{"compound": "SmRh3C", "space_group": "Pm-3m, cubic", "method": "PET-OMat-S (machine-learned potential)", "V/N [A^3/atom]": 14.9}